Within r2SCAN+rVV10, Fr₂RaSrBi₂ (space group P4̄m2, tetragonal) is found to have a ΔHf of -0.80 eV atom⁻¹.